Task: estimate the transition-state theory on HSE06-D3(BJ)//r2SCAN+rVV10 result for the reaction O-H* + RuO4 → O-RuO3(OH)* at a full inhibitor layer of trimethoxy(phenyl)silane (bound by SiPh(OMe)3 + H* → SiC8H11O2* + CH4O; 2.1 per nm²) on a-SiO2 with an OH site density of 4.1 sites/nm² (1.45 nm² cell, gas at 10 Pa) (remark: not checked against measurements; its electronic state is in doubt; one patch of a glass that a learned potential made; the product can fall back, so it assumes a further step that takes 1 s; the slab has a lower form; with estimated vibrations).
Answer: log10 of the net rate per site in s⁻¹, ignoring competing reactions (150 °C) -23.8, log10 of the net rate per site in s⁻¹, ignoring competing reactions (250 °C) -21.5 and log10 of the net rate per site in s⁻¹, ignoring competing reactions (350 °C) -20.0

Q: What does transition-state theory on optB88-vdW//r2SCAN+rVV10 give for the reaction O-H* + Ru(PhEt)(Et-chd) → O-Ru(PhEt)(Et-chd·H)* (Ru(PhEt)(Et-chd) = (1-ethyl-1,4-cyclohexadiene)(ethylbenzene)ruthenium) on β-Si3N4(0001) surface with OH and NH densities of 6.0 and 6.0 nm⁻², respectively (1.50 nm² cell, gas at 10 Pa) (remark: r2SCAN+rVV10 missed its lab check on sticking probabilities; a lower path may exist; the product can fall back, so it assumes a further step that takes 1 s; the slab has a lower form)?
A: The log10 of the net rate per site in s⁻¹, ignoring competing reactions (150 °C) is -10.8, the log10 of the net rate per site in s⁻¹, ignoring competing reactions (250 °C) is -11.8, the log10 of the net rate per site in s⁻¹, ignoring competing reactions (350 °C) is -12.5 and the log10 of the net rate per site in s⁻¹, ignoring competing reactions (450 °C) is -13.0.